1. GaN (gallium mononitride), (10-10) facet, 8.4 Å film: r2SCAN+rVV10 ionization potential 5.91 eV [measured: GaN (P63mc): ionisation energy 7.5 eV (p-type; sum of electron affinity and band gap)]
2. low cristobalite (silicon(IV) oxide), (100) facet, 10.2 Å film: HSE06@PBE ionization potential 8.48 eV [measured: SiO2 (amorphous): ionisation energy 9.4 eV]
3. LaCuOSe (lanthanum copper oxyselenide) (P4/nmm), (100) facet, 4.0 Å film: PBEsol ionization potential 4.03 eV
4. ordered Sn0.5Ge0.5Se (P21/m), two-dimensional crystal, 1 layer: HSE06@PBE ionization potential 5.02 eV
5. GaAlAsSb (Cm), (010) surface, 10.5 Å film: PBE ionization potential 4.85 eV
6. SnSiO4 (Cmmm), (010) surface, 13.0 Å film: PBEsol ionization potential 7.35 eV
7. HfGeO4 (hafnium germanate) (I41/a), (001) facet, 10.4 Å film: PBE ionization potential 7.54 eV
8. WMoS4 (Pmmn), sheet, 1 layer: HSE06@PBE ionization potential 5.98 eV
9. MgZn3O4 (P3m1), (11-20) surface, 4.8 Å film: LDA ionization potential 6.06 eV
10. hexagonal lanthanum trichloride (P63/m), (0001) facet, 8.6 Å film: r2SCAN+D4 ionization potential 7.38 eV
11. GaS (gallium monosulfide) (R-3m), two-dimensional crystal, 2 layers: revPBE+D3(BJ) ionization potential 5.85 eV [measured: GaS (P63/mmc): ionisation energy 6.5 eV]
12. alpha-anhydrous magnesium chloride, two-dimensional crystal, 2 layers: HSE06@PBE ionization potential 9.17 eV
13. AlN (aluminium nitride), (001) thin film, about 10 Å thick: PBEsol ionization potential 4.85 eV
14. WSSe, neutral S_W defect in a sheet, 36-atom cell: PBE (remark: doubtful) ionization potential 4.75 eV
15. scotlandite (lead sulphite), (010) facet, 8.0 Å film: RPBE ionization potential 5.73 eV
16. yttrium scandium aluminum nitride YSc2AlN4 (Cm), (010) facet, 4.7 Å film: HSE06 (remark: doubtful: the step to a band edge, which was taken from another method's bands, may not hold here) ionization potential 3.74 eV